Computed values

| formula | space group | method | result |
|---|---|---|---|
| (012) Mn2Al13 surface | P-1 | DFT-r2SCAN | E_surf 1.11 J m-2 |
| InGaS3 | Cmc21 | a photovoltaic cell's simulation (drift-diffusion, with HSE06's gap and AMSET on r2SCAN's bands) | optical-to-electrical conversion efficiency under 405 nm laser irradiation 50.1 %; FF (laser, λ = 405 nm) 71 %; short-circuit responsivity under a 405 nm laser 306 mA/W; Voc under 405 nm laser irradiation 2.30 V |